DFT results

With DFT (r2SCAN), we obtain for Pd₄CuSn in C2/m, #12 a minimum palladium–copper bond distance d_min of 2.69 Å and a minimum palladium–tin bond distance d_min of 2.71 Å.